Co-Ni-Al compound CoNiAl$_2$ (Pmm2), (1 1 0) facet, d$_{slab}$ = 8.7 Å | DFT (PBE) | near-Fermi-level density of states (DOS, window half-width ≈ 0.2 eV) 0.889 states/eV per atom
SbFeO3 (R3c), Pb substituting for Sb, 1 in 6 | DFT (PBEsol) | a-axis lattice constant 5.488 angstrom | c 13.85 angstrom | doped-site bond distance d$_{avg}$, averaged over the 3 nearest neighbours 2.509 angstrom | volume change per atom -0.949 %
Bi, film, in (0001) orientation,, ≈8 Å thick, Bi → Sn substitution at the outermost Bi sites | HSE06 hybrid DFT (remark: doubtful: this k-mesh is coarse for a metal) | E$_{vac}$ − E$_F$ 4.32 eV
Hg3ZnSe2Te2 (Cm), (010) surface, 4.4 Å film | DFT (PBEsol) | surface energy 0.16 J m-2
tantalum tungsten nitride TaWN$_2$ (Pmm2), $\mathrm{Ru_{Ta}}$ (site 2 of 2), 1 of 6 replaced | SevenNet-l3i5 (machine-learned potential) | substitution energy E$_{sub}$ 3.28 eV
thorium cobalt silicide ThCo$_2$Si$_2$ (I4/mmm) | DFT (PBEsol) | near-Fermi-level density of states (DOS, window half-width ≈ 0.4 eV) 0.758 states/eV per atom | largest atomic spin magnetic moment 0.476 μ_B
ZnGeBr6 (R3), sheet, 1 layer | PBEsol+D3 | conduction band minimum below the vacuum level 5.48 eV
tantalum oxide Ta$_2$O$_5$ (Cmmm), $\mathrm{N_{O}}$ (site 3 of 3), dopant: N, 5% | HSE06@PBE | calculated gap between the highest occupied and lowest unoccupied levels 2.455 eV | net spin magnetic moment per cell 1 μ_B | largest atomic spin magnetic moment 0.246 μ_B
AuGaAl (R-3m) | DFT (PBEsol) | a-axis lattice constant 4.270 angstrom | c 20.92 angstrom | crystallographic density D$_x$ 8.855 g/cm3 | mean nearest-neighbour (NN) spacing 2.598 angstrom | minimum interatomic distance 2.580 angstrom
Sn$_5$GeSi$_{10}$ (P2), $\mathrm{Mg_{Sn}}$ (site 2 of 4), 1 of 10 replaced | r2SCAN meta-GGA | substitution energy E$_{sub}$ 1.11 eV
Ge3Si3N8 (Imm2) | DFT-LDA | mean atomic volume 9.0 Å³ per atom
cobalt ruthenium silicide Co$_3$RuSi$_8$ (Pm-3m) | MACE-MPA-0 (machine-learned potential) | VRH shear modulus G 33.57 GPa | isotropic Young's modulus in the Voigt–Reuss–Hill (VRH) scheme 94.68 GPa | frequency of the highest optical mode at Γ in the computed cell 388.9 cm-1 | mixing energy relative to CoSi$_2$ and RuSi$_2$ in the Fm-3m structure 5.968 meV/atom